We ran PBEsol on a (100) surface slab of PdCu3 (about 7 Å thick, with Zn for the outermost Cu) and found that its work function is 4.6 eV.
When the rhombohedral IrCo2Pt(11-20) surface (space group No. 166) (13.2 Å film) is calculated with r2SCAN, the work function is 4.7 eV.
We ran mBEEF on the cubic LiNi2Si(110) surface (space group No. 225) (9.7 Å film) and found that its work function is 4.1 eV.
We ran HSE06 on the rhombohedral Ni2AuSn4(11-20) surface (space group No. 166) (4.2 Å film) and found that its work function is 4.5 eV.
When a (001) surface slab of Pd6NiAl2 (about 12 Å thick ({110} on the underlying tetragonal axes)) is calculated with vdW-DF-cx, the work function is 4.8 eV.
When the (111) surface of RhIn2 (space group Fm-3m) (3.6 Å film) is calculated with r2SCAN, the work function is 4.3 eV.
When a (10-10) surface slab of Fe3Ga (about 13 Å thick) is calculated with BEEF-vdW, the work function is 4.8 eV.
We ran PBEsol on a (010) surface slab of Ce2Ru2Al (about 10 Å thick, with La for the outermost Ce) and found that its work function is 2.5 eV.
When the rhombohedral ordered Ta1.5Nb1.5Pt(10-10) surface (space group No. 155) (8.4 Å film) is calculated with HSE06, the work function is 4.0 eV.
We ran PBEsol on the tetragonal FePt5(110) surface (space group No. 123) (7.7 Å film) and found that its work function is 5.5 eV.
When a (110) surface slab of WIr2Al (about 10 Å thick) is calculated with PBEsol, the work function is 4.9 eV.
We ran PBEsol on the tetragonal Pt4Cu(110) surface (space group No. 87) (12.9 Å film) and found that its work function is 5.4 eV.